Compound	System	Theory	Remark	Result
O vacancy near the interface of nitrided SiO2 on 4H-SiC(11-20)	2.0 Å into the amorphous SiO2 from interface 1, at a site bonded to 2 Si	HSE06	one site in one model	net spin magnetic moment in charge state +1 1 μB; shortest Si-Si distance across the vacancy in charge state +1 4.09 angstrom; highest Hirshfeld atomic spin density, on Si, q = +1 0.63 μB
O interstitial near the o-HfO2(100)/a-SiO2 interface	0.5 Å into the amorphous SiO2 from interface 1, bonded to 1 Hf + 1 O at charge +1, bonded to 1 Hf + 1 Si at charge -2	HSE06	one site in one model	net spin magnetic moment in charge state -2 0.00 μB; minimum bond length at the O atom (O–Si bond), charge state -2 1.592 angstrom; Q(O) from IAO analysis, charge state -2 -0.89 e
interstitial H near the Al2O3/In-terminated InAs(001) interface	2.0 Å into the InAs from interface 2, the lower cation-terminated (001) face of InAs against Al2O3, bonded to 1 As at charge +1, bonded to 1 In at charge -1	HSE06	one site in one model	net spin magnetic moment in charge state +1 0.00 μB; minimum bond length at the H atom (H–As bond), charge state +1 1.509 angstrom; Q(H) from IAO analysis, charge state +1 0.03 e
As on Si's site near the interface of pseudomorphic Si0.75Ge0.25 on Si(001)	2.1 Å into the Si0.75Ge0.25 from interface 1, at a site bonded to 4 Si	HSE06	one site in one model	net spin magnetic moment in charge state +1 0.00 μB; minimum bond length at the As atom (As–Si bond), charge state +1 2.418 angstrom; Q(As) from IAO analysis, charge state +1 0.02 e
interstitial O atom close to the interface between SiO2 and Si(001) (model no. 2)	0.1 Å into the Si from interface 1, bonded to 2 Si at charge 0	HSE06	one site in one model	net spin magnetic moment in charge state 0 0.00 μB; minimum bond length at the O atom (O–Si bond), charge state 0 1.609 angstrom; Q(O) from IAO analysis, charge state 0 -0.92 e
Si vacancy near the Si4O5N2/Si(001) interface	2.1 Å into the Si from interface 1, at a site bonded to 4 Si	HSE06	one site in one model	net spin magnetic moment in charge state -2 0.00 μB; shortest Si-Si distance across the vacancy in charge state -2 2.65 angstrom
Si vacancy near the interface of nitrided SiO2 on Si0.75Ge0.25(110) strained to Si	8.5 Å into the Si0.75Ge0.25 from interface 1, at a site bonded to 3 Ge + 1 Si	HSE06	one site in one model	net spin magnetic moment in charge state -1 1 μB; shortest Ge-Ge distance across the vacancy in charge state -1 2.90 angstrom; highest Hirshfeld atomic spin density, on Si, q = -1 0.28 μB
an O vacancy near the interface of SiO2 on Si3N4 (model 2)	1.3 Å into the amorphous SiO2 from interface 1, at a site bonded to 2 Si	HSE06	one site in one model	net spin magnetic moment in charge state -2 0.00 μB; shortest Si-Si distance across the vacancy in charge state -2 2.63 angstrom
C on O's site with added H near the interface of amorphous HfO2 on amorphous InGaZn4O7	0.2 Å into the amorphous HfO2 from interface 1	HSE06	one site in one model; the passivant doesn't stay bonded at the defect	net spin magnetic moment in charge state +5 0.00 μB
interstitial H near the interface of amorphous Al2O3 on SnO(001)	0.2 Å into the SnO from interface 1, bonded to 1 O at charge +1, bonded to 1 Sn at charge -1	HSE06+D3(BJ)	one site in one model	net spin magnetic moment in charge state -1 0.00 μB; minimum bond length at the H atom (H–Sn bond), charge state -1 1.849 angstrom; Q(H) from IAO analysis, charge state -1 -0.24 e
V_Ga near the interface of SiO2 on polar GaN surfaces	1.2 Å into the GaN from interface 2, the N face, (000-1), of GaN against SiO2, at a site bonded to 4 N	HSE06	one site in one model; the defect moves or rebonds away from this site	net spin magnetic moment in charge state -1 2 μB; shortest N-N distance across the vacancy in charge state -1 2.83 angstrom; highest Hirshfeld atomic spin density, on N, q = -1 0.72 μB
single O vacancy near where noncrystalline Al2O3 meets the (11-20) face of ZnO	5.6 Å into the ZnO from interface 2, at a site bonded to 4 Zn	HSE06	one site in one model	net spin magnetic moment in charge state 0 0.00 μB; shortest Zn-Zn distance across the vacancy in charge state 0 2.86 angstrom
an O vacancy with added F near the interface of amorphous Al2O3 on amorphous SiO2	2.6 Å into the amorphous Al2O3 from interface 1	HSE06	one site in one model	net spin magnetic moment in charge state +1 0.00 μB; minimum bond length at the F atom (F–Al bond), charge state +1 1.662 angstrom; Q(F) from IAO analysis, charge state +1 -0.54 e
h-BN monolayer (free-standing) with a divacancy, plus one N atom	where it lands	rev-vdW-DF2 on r²SCAN+rVV10 geometries	bonds of the sheet break open	total spin moment Ms 1 μB; magnitude of the largest atomic moment opposing the main one, in its PAW sphere 0.38 μB; largest per-atom magnetic moment, absolute size within its PAW sphere 0.52 μB
one He atom on free-standing graphene with a 16-atom hole (four rings, fused as in pyrene) whose 10 rim atoms each carry one F	in its physisorption well	HSE06-D3(BJ) on r²SCAN+rVV10 geometries	the spin state depends on the k-mesh	total spin moment Ms 0.94 μB
interstitial La atom in a-SiOₓ (x = 1.75)	charge +2, mean over cells' lowest sites	r2SCAN	the glass is a bond-switching model	total magnetization 1 μB